Within rev-vdW-DF2, Cu(hfac) adsorbed on Al-terminated θ-CuAl2(001) (hfac: hexafluoroacetylacetonate) is found to have a longest C-C bond length within the adsorbate of 1.53 Å and a longest C-F bond length within the adsorbate of 1.37 Å. Within r2SCAN, an unsupported 1.09-nm-thick nanosheet with (111) faces, made of cubic ruthenium monosilicide (space group Pm-3m) (conduction along [10-1] at 300 K, 13 layers of atoms, each face ending in silicon) (remark: not checked against measurements) is found to have a ballistic conductance per width (Fermi level shifted by -0.2 eV) of 8.57 G₀/nm, a ballistic conductance per width (Fermi level shifted by -0.1 eV) of 7.90 G₀/nm, a ballistic conductance per width (Fermi level shifted by +0.1 eV) of 6.72 G₀/nm and a ballistic conductance per width (Fermi level shifted by +0.2 eV) of 6.19 G₀/nm. Within RPBE on rescaled PBEsol geometries, a free-standing 0.45 nm diameter [0001] nanowire of Co (space group P63/mmc) (6 atoms per repeat) is found to have a largest atomic magnetic moment of 2.01 μB and a net sum of the atomic magnetic moments (per 6-atom cell) of 12.06 μB. the O_Al defect 2.2 Å beneath the Al/Ir-terminated (110) surface of IrAl (relaxed O position: off-site) was studied in rev-vdW-DF2 (remark: this method missed its lab check on pure metals; metastable, as the impurity lies over 1 eV lower away from the site), where its substitution energy (O taken from gaseous H2O minus H2, Al returned to solid Al) equals 6.15 eV. the gas-phase reaction Al(C2H5)2I → Al(C2H5)(CH2)I + CH3 was studied in a collision-limit estimate on ωB97M(2)//PBE0-D3(BJ) with Lindemann falloff (remark: not checked against measurements), where its log10 of an upper bound on the rate constant in s⁻¹ (300 °C, in 100 Pa of N2) equals -12.8. Within r²SCAN + T-matrix and Boltzmann transport, a Fe atom occupying an In lattice site (Fe_In) in rhombohedral IGZO (space group R3m) (ordered approximant, 1e20 defects/cc, each with charge +2 and 3 unpaired e⁻, excl. free-carrier scattering, directional avg.) (remark: this method missed its lab check on dopants that give free carriers; the defect's scattering is probably a little low; leaves out scattering by the defect's spin or reorientation; the change in the bonds probably reaches beyond the atoms calculated; the real, disordered material conducts heat much less well) is found to have a lattice thermal conductivity at 300 K (free paths limited by boundaries to 20 nm) of 4.87 W/(m K), a lattice thermal conductivity at 300 K (free paths limited by boundaries to 100 nm) of 8.13 W/(m K) and a lattice thermal conductivity at 300 K (free paths limited by boundaries to 1000 nm) of 13.7 W/(m K). Within r2SCAN, interstitial F in alpha-quartz SiO2 (space group P3221) (charge -1) is found to have a Bader charge of Si (mean over 2 atoms 2.8 Å from the defect's centre) of 3.23 e, a Bader charge of Si (one atom 2.9 Å from the defect's centre) of 3.22 e, a Bader charge of Si (one atom 3.0 Å from the defect's centre) of 3.23 e, a Bader charge of O (one atom 3.0 Å from the defect's centre) of -1.62 e, a Bader charge of Si (one atom 3.3 Å from the defect's centre) of 3.23 e and a Bader charge of O (one atom 3.4 Å from the defect's centre) of -1.60 e. An In atom (bonded to 5 O and 1 H; to 5 O without the defect; 2.16 Å from the defect) at interstitial H (charge -1; as H on metal; nearest metals In at 1.9 Å, In at 2.0 Å, In at 2.2 Å, In at 3.2 Å and Zn at 3.3 Å) in amorphous indium zinc oxide with an atomic In:Zn ratio of 5:1 was studied in r2SCAN (remark: not checked against measurements; a learned potential made the glass; usually not the lowest form at this charge; without the cell's charged background, about 0.2 eV higher per unit of positive charge; with the core hole its sign may differ), where its initial-state In 1s binding-energy shift (relative to its element's mean in the defect-free film) equals 0.28 eV and its initial-state In 1s binding-energy shift (relative to the same atom without the defect) equals 0.12 eV. Within r²SCAN ΔSCF, a Ga atom occupying a Sn lattice site (Ga_Sn) in rutile tin(IV) oxide (charge -1, atom: Sn with 6 O at 2.05 to 2.09 Å, 3.1 Å from the defect) (remark: such values missed their lab check, which had only other elements) is found to have a core-level Sn 3d binding-energy shift (relative to the perfect crystal) of -0.44 eV, an initial-state part of the Sn 3d shift (relative to the perfect crystal) of -0.44 eV and a final-state (screening) part of the Sn 3d shift (relative to the perfect crystal) of 0.00 eV. The reaction Si-O + H2S → Si-SH + H-O of one molecule with one Si-O bond in organosilicate glass (SiCOH) with two methyl groups to three Si (modelled as Si27C18O45H54) (mean over 3 typical bonds) was studied in r²SCAN+rVV10 (remark: barely checked against measurements; the glass is a bond-switching model; probably about 0.2 eV too low, to judge by coupled cluster on molecules), where its transition-state energy (relative to the free gas and the empty glass) equals 1.89 eV and its activation barrier (from the molecule's lowest state beside the bond) equals 2.14 eV. Sc-doped tetragonal (P42/nmc) Hf0.5Zr0.5O2 with Sc on 6.25% of cation sites and compensating vacancies on 1.56% of O sites (ε_xx = ε_yy = -1% referred to the polar phase's (111) plane, this phase's own lowest-energy orientation, one SQS realization, Hf15Zr15Sc2O63) was studied in r²SCAN+rVV10 (remark: this method missed its lab check), where its mean static permittivity (at fixed strain) equals 44.4, its static permittivity normal to the film (at fixed strain, with its fourfold axis at about 55° to the film's normal) equals 54.5, its lowest principal static permittivity (at fixed strain) equals 19.6, its middle principal static permittivity (at fixed strain) equals 45.2 and its highest principal static permittivity (at fixed strain) equals 68.3. Within HSE06 on r²SCAN geometries, an In atom (bonded to 5 O; 3.87 Å from the defect) (the higher in coupling of 2 such) at an O vacancy (charge 0; the missing O was bonded to 1 In and 2 Ga; nearest metals Ga at 1.4 Å, In at 1.9 Å, Ga at 2.0 Å, In at 3.5 Å and In at 3.6 Å) in amorphous indium gallium zinc oxide with an atomic ratio of In:Ga:Zn = 4:1:1 (remark: such values missed their lab check, which had only other elements; a learned potential made the glass; the sign means little, as η is near 1) is found to have a quadrupole coupling C_Q of ¹¹⁵In of 409 MHz. gaseous BMeCl2 (name: dichloro(methyl)borane) was studied in ωB97X-D3(BJ), where its zero-point energy equals 1.179 eV, its lowest harmonic wavenumber equals 37 cm-1 and its highest harmonic wavenumber equals 3169 cm-1. An N atom (in C2H6N; bonded to 2 C, and to Si of the surface) of reacted Sn(NMe2)4 (split into C2H6NSn (on Si and Ti), 2 × C2H6N (on Ti) and C2H6N (on Si)) on bare C54-TiSi2(001) (coverage 0.64 per nm²) was studied in PBEsol ΔSCF on r²SCAN+rVV10 geometries (remark: not checked against measurements; the thin slab distorts; the surface is metastable, as it has a lower form; other products may be lower), where its core-level N 1s binding-energy shift (relative to N bonded to 2 C and Sn in gaseous Sn(NMe2)4, after adding the adsorbate-free surface's work function) equals -1.06 eV. A surface Hf atom (bonded to 6 O, and to Cl of the adsorbate; 1.2 Å below the adsorbate-free surface's top heavy atom; one of 2 alike) beside the adsorbed product of the step HfCl3* → HfCl2* + Cl* (earlier: HfCl4 dissociates at its bond to Cl) on bare monoclinic HfO2(-111) (coverage 0.76 per nm²) was studied in PBEsol ΔSCF on r²SCAN+rVV10 geometries (remark: its lab check passed, but had no case like this; its calibration, in a metal, may not carry over; the product may have lower forms; less sure for a transition metal in a compound), where its core-level Hf 4f7/2 binding energy (from the vacuum level of the adsorbate-free surface, calibrated to one measured line) equals 21.38 eV. The reaction [C6H5O]* + MoCl5 → Cl* + [C6H5O]MoCl4 at a full inhibitor layer of phenol (bound by phenol + OH* → C6H5O* + H2O; 3.6 per nm²), less one molecule per cell, on amorphous Al2O3 with 7.2 OH/nm² (lateral cell area 1.11 nm², under 10 Pa of gas) was studied in transition-state theory on HSE06-D3(BJ)//r²SCAN+rVV10 (remark: not checked against measurements; from a constrained structure, not a true saddle; one patch of a glass that a learned potential made; the products lie above the transition state; the slab has a lower form; with estimated vibrations), where its Arrhenius activation energy of the reaction from the adsorbed state (400 °C) equals 1.20 eV, its log10 of the rate constant of the reaction from the adsorbed state in s⁻¹ (400 °C) equals 4.2 and its log10 of the reaction probability per collision (400 °C) equals -2.2. Within PBEsol, C migration by the interstitial mechanism in zinc-blende GaP (space group F-43m) (path: the lowest for long-range travel, charge 0) (remark: not checked against measurements) is found to have a migration barrier of 0.80 eV, a migration volume (positive if pressure raises the barrier) of -0.7 Å³, a slope of the migration barrier with tensile biaxial strain in the (001) plane (minimum over orientations) of -117 meV/%, a slope of the migration barrier with tensile biaxial strain in the (001) plane (maximum over orientations) of 86 meV/%, a slope of the migration barrier with tensile strain under uniaxial stress along [110] (minimum over orientations) of -75 meV/% and a slope of the migration barrier with tensile strain under uniaxial stress along [110] (maximum over orientations) of 72 meV/%. Within HSE06, an In atom (bonded to 5 O at 2.09 to 2.19 Å; 2.6 Å from the defect's centre; 2.4 Å into the amorphous In2O3 from the interface) at an O vacancy with added 2 H (charge +4; 2.1 Å into the amorphous In2O3 from the interface) in a stack of amorphous HfO2 on amorphous In2O3 (remark: one small model of the interface; the passivant doesn't stay bonded at the defect) is found to have an intrinsic-atomic-orbital (IAO) charge of In (ground state) of 1.19 e. Within r²SCAN+rVV10//rev-vdW-DF2, CpH adsorbed on Al/Co-terminated CoAl(110) (remark: the same calculation in rev-vdW-DF2 missed its lab check; the slab's lower magnetic state isn't used) is found to have an adsorption energy (negative if bound) of -2.39 eV and a formation energy (against CH4(g) and H2(g)) of 4.37 eV. the dissociation of adsorbed SiH2 into adsorbed SiH and H on Mo(110) was studied in r²SCAN+rVV10//rev-vdW-DF2 (remark: the same calculation in rev-vdW-DF2 missed its lab check), where its activation barrier from the adsorbed reactant equals 0.18 eV. The reaction O-H* + SiMe3(NMe2) → O-SiMe3* + HNMe2 (SiMe3(NMe2) = (dimethylamino)trimethylsilane) on GaN(0001) with 0.75 ML OH + 0.25 ML H2O on the surface Ga atoms (lateral cell area 1.05 nm², under 10 Pa of gas) was studied in transition-state theory on ωB97M-V//r²SCAN+rVV10 (remark: r2SCAN+rVV10 missed its lab check on sticking probabilities; the polar slab has an unscreened field; the saddle may be that of another motion; the slab has a lower form; with estimated vibrations), where its log10 of the rate constant of the reaction from the adsorbed state in s⁻¹ (250 °C) equals -4.7. a lone Mo atom adsorbed on Cu(111) with both in-plane lattice constants expanded by 1.5% was studied in transition-state theory on RPBE with r²SCAN+rVV10's prefactor (remark: not checked against measurements; only a scale, as the barrier is under 3 kT), where its rate per path of hopping in the easiest direction (25 °C) equals 5.7e+11 s⁻¹, its rate per path of hopping in the easiest direction (100 °C) equals 6.6e+11 s⁻¹, its rate per path of hopping in the easiest direction (250 °C) equals 7.9e+11 s⁻¹ and its rate per path of hopping in the easiest direction (400 °C) equals 8.8e+11 s⁻¹. gas-phase silyl group transfer between SiHCl3 and Si2Cl6 producing SiHCl2SiCl3 and SiCl4 was studied in ωB97X-D3(BJ), where its activation entropy at 298 K and 1 bar (from separated reactants, singlet path) equals -185.0 J/(mol K) and its zero-point contribution to the activation enthalpy (from separated reactants, singlet path) equals 0.8 kJ/mol. Within PBEsol, the band of the antisymmetric Zn-F stretch of F bonded to two Zn (mixed with the antisymmetric Zn-O stretch of O bonded to four Zn; the lower in wavenumber of 2 such; 4 modes per cell) on fluorinated wurtzite ZnO(10-10), with 11.9 F per nm² (cell area 1.3 nm²) (remark: such values missed their lab check in r2SCAN+rVV10; less sure, as it couples to atoms that were held) is found to have a harmonic wavenumber (intensity-weighted mean) of 331 cm-1.